{"formula": "monoclinic HgCr4O7", "sg": "#15", "xc": "r2SCAN", "maximum site-projected spin moment [Bohr magnetons]": 2.970}
{"formula": "trigonal GeSi2", "sg": "#156", "case": "-2.4% equibiaxial strain in (11-20)", "xc": "PET-OMAD-S (machine-learned potential)", "cell volume per atom [Å³/atom]": 20.1}